Computed values

calcium palladium arsenide (Ca2Pd3As5) in Ibam | r²SCAN | atomic volume 19.8 Å³/atom
Ca2MgAu2 intermetallic in P4/mbm | r²SCAN | atomic volume 24.5 Å³/atom
Ta6WFe intermetallic in I4/mmm | r²SCAN | atomic volume 16.9 Å³/atom
potassium lutetium boride (K3LuB24) in Amm2 | r²SCAN | atomic volume 10.4 Å³/atom
Y2CuZn2 intermetallic in Immm | r²SCAN | atomic volume 20.4 Å³/atom
Sr2Ni2Zn intermetallic in C2/c | r²SCAN | atomic volume 22.5 Å³/atom
CuK2Br2Cl2 in Fmmm | r²SCAN+rVV10 | atomic volume 29.8 Å³/atom
lanthanum magnesium platinum germanide (LaMg2PtGe) in I4mm | r²SCAN | atomic volume 21.8 Å³/atom
La3IrGa intermetallic in C2/m | r²SCAN | atomic volume 29.4 Å³/atom
cobalt manganese chromium oxide (CoMnCrO4) in Imma | r²SCAN+U | atomic volume 10.3 Å³/atom
Ca2NiGe3 in Pmm2 | r²SCAN | atomic volume 21.2 Å³/atom
K3AcU2Te6 in C2/m | r²SCAN+rVV10 | atomic volume 38.4 Å³/atom
Li4Mg2PbSn intermetallic in P-4m2 | r²SCAN | atomic volume 19.8 Å³/atom
Rb2MnTeO6 in P-31c | r²SCAN+U | atomic volume 15.4 Å³/atom
LaCu2Zn9 intermetallic in I41/amd | r²SCAN | atomic volume 15.3 Å³/atom
lithium yttrium sulfide (Li5YS4) in Immm | r²SCAN | atomic volume 18.5 Å³/atom